First-principles data

When a Ga atom (neighbours O at 1.79, 1.86, 1.86 and 1.89 Å; nearest metal Zn at 3.11 Å) in amorphous InGaZnO4 (cooled at 270 K/ps) (defect-free, quenched sample 2) is calculated with r2SCAN ΔSCF (remark: not checked against measurements; a learned potential made the glass), the Ga 2p XPS binding energy shift vs. the mean over Ga atoms in the defect-free film is 0.24 eV.